DFT results

Q: What does Ziman's formula (on r²SCAN's electron-phonon coupling, with PBEsol's spin-orbit correction) give for Ti4SnC3 (P63/mmc)?
A: The temperature coefficient of the phonon-limited resistivity at 300 K (r2SCAN, with any spin-orbit correction) is 0.467 % per K.

Task: estimate the Ziman's formula (on r²SCAN's electron-phonon coupling, with PBEsol's spin-orbit correction) result for the calcium platinum germanide CaPt3Ge (#99).
Answer: temperature coefficient of the phonon-limited resistivity at 300 K (r2SCAN, with any spin-orbit correction) 0.350 % per K

Q: What does Ziman's formula (on r²SCAN's electron-phonon coupling, with PBEsol's spin-orbit correction) give for the tantalum selenide TaSe (#166)?
A: The temperature coefficient of the phonon-limited resistivity at 300 K (r2SCAN, with any spin-orbit correction) is 0.350 % per K.

Q: What does Ziman's formula (on r²SCAN's electron-phonon coupling, with PBEsol's spin-orbit correction) give for hexagonal PtPb (spin-orbit: if heavy)?
A: The temperature coefficient of the phonon-limited resistivity at 300 K (r2SCAN, with any spin-orbit correction) is 0.340 % per K.

Q: What does Ziman's formula (on r²SCAN's electron-phonon coupling, with PBEsol's spin-orbit correction) give for the Yb-Sn compound YbSn3 (#221)?
A: The temperature coefficient of the phonon-limited resistivity at 300 K (r2SCAN, with any spin-orbit correction) is 0.342 % per K.

Task: estimate the Ziman's formula (on r²SCAN's electron-phonon coupling, with PBEsol's spin-orbit correction) result for CaMgAu (Pnma).
Answer: temperature coefficient of the phonon-limited resistivity at 300 K (r2SCAN, with any spin-orbit correction) 0.355 % per K

Task: estimate the Ziman's formula (on r²SCAN's electron-phonon coupling, with PBEsol's spin-orbit correction) result for SrGaSn (P63/mmc).
Answer: temperature coefficient of the phonon-limited resistivity at 300 K (r2SCAN, with any spin-orbit correction) 0.345 % per K

Q: What does Ziman's formula (on r²SCAN's electron-phonon coupling, with PBEsol's spin-orbit correction) give for NaTl5Pb5 (Cm)?
A: The temperature coefficient of the phonon-limited resistivity at 300 K (r2SCAN, with any spin-orbit correction) is 0.335 % per K.

Q: What does Ziman's formula (on r²SCAN's electron-phonon coupling, with PBEsol's spin-orbit correction) give for the hafnium telluride HfTe (#129)?
A: The temperature coefficient of the phonon-limited resistivity at 300 K (r2SCAN, with any spin-orbit correction) is 0.346 % per K.

Task: estimate the Ziman's formula (on r²SCAN's electron-phonon coupling, with PBEsol's spin-orbit correction) result for TiTaC2 (P4/mmm).
Answer: temperature coefficient of the phonon-limited resistivity at 300 K (r2SCAN, with any spin-orbit correction) 0.455 % per K

Task: estimate the Ziman's formula (on r²SCAN's electron-phonon coupling, with PBEsol's spin-orbit correction) result for the Sc-Pt-Cu compound ScPtCu2 (#139) (spin-orbit: if heavy).
Answer: temperature coefficient of the phonon-limited resistivity at 300 K (r2SCAN, with any spin-orbit correction) 0.361 % per K

Q: What does Ziman's formula (on r²SCAN's electron-phonon coupling, with PBEsol's spin-orbit correction) give for Ge2 Te3 (#164)?
A: The temperature coefficient of the phonon-limited resistivity at 300 K (r2SCAN, with any spin-orbit correction) is 0.342 % per K.

Q: What does Ziman's formula (on r²SCAN's electron-phonon coupling, with PBEsol's spin-orbit correction) give for the calcium platinum germanide CaPtGe (#62)?
A: The temperature coefficient of the phonon-limited resistivity at 300 K (r2SCAN, with any spin-orbit correction) is 0.352 % per K.

Q: What does Ziman's formula (on r²SCAN's electron-phonon coupling, with PBEsol's spin-orbit correction) give for the hafnium nitride Hf4N5 (#87)?
A: The temperature coefficient of the phonon-limited resistivity at 300 K (r2SCAN, with any spin-orbit correction) is 0.408 % per K.

Q: What does Ziman's formula (on r²SCAN's electron-phonon coupling, with PBEsol's spin-orbit correction) give for the Sr-Ta-Ir compound SrTa2Ir2 (#139)?
A: The temperature coefficient of the phonon-limited resistivity at 300 K (r2SCAN, with any spin-orbit correction) is 0.354 % per K.

Q: What does Ziman's formula (on r²SCAN's electron-phonon coupling, with PBEsol's spin-orbit correction) give for SrAu2Sb2 (P21/m)?
A: The temperature coefficient of the phonon-limited resistivity at 300 K (r2SCAN, with any spin-orbit correction) is 0.339 % per K.

Task: estimate the Ziman's formula (on r²SCAN's electron-phonon coupling, with PBEsol's spin-orbit correction) result for B1 Sb1 Zr2 (#194) (spin-orbit: if heavy).
Answer: temperature coefficient of the phonon-limited resistivity at 300 K (r2SCAN, with any spin-orbit correction) 0.380 % per K

Q: What does Ziman's formula (on r²SCAN's electron-phonon coupling, with PBEsol's spin-orbit correction) give for the hafnium zirconium silicide HfZr5Si4 (#83)?
A: The temperature coefficient of the phonon-limited resistivity at 300 K (r2SCAN, with any spin-orbit correction) is 0.377 % per K.

Q: What does Ziman's formula (on r²SCAN's electron-phonon coupling, with PBEsol's spin-orbit correction) give for Zr6IrSb2 (P-62m)?
A: The temperature coefficient of the phonon-limited resistivity at 300 K (r2SCAN, with any spin-orbit correction) is 0.354 % per K.